Sn3GaZr5 (P6_3/mcm), (11-22) slab | r²SCAN | work function: 3.97 eV
GaHf2C (P6_3/mmc), (10-10) slab | r²SCAN | work function: 3.77 eV
Cu4Li (I4/m), (310) slab | r²SCAN | work function: 3.96 eV
Tl2Mg5Ba (Immm), (110) slab | r²SCAN | work function: 2.89 eV
AlHf3C (Cmcm), (010) slab | r²SCAN | work function: 3.93 eV
Cu (Im-3m), (211) surface | r²SCAN | work function: 4.66 eV; vs experiment: Cu (Fm-3m): work function = 4.7 eV (photoelectric)
Bi3CuTi5 (P6_3/mcm), (10-10) slab | r2SCAN+rVV10 | work function: 4.25 eV
L12 AlCu3 (Pm-3m), (221) slab | r²SCAN | work function: 4.64 eV
Sc2Fe3Si (P63/mmc), (10-10) surface | r²SCAN | work function: 3.69 eV
MoN (P6_3/mmc), (10-13) slab | r²SCAN | work function: 3.92 eV; vs experiment: MoN (phase not stated): work function = 5.33 eV (capacitor top electrode material)
η2-CuAl (C2/m), (31-3) surface | r²SCAN | work function: 4.66 eV
MoNb2 (I4/mmm), (001) slab | r²SCAN | work function: 3.77 eV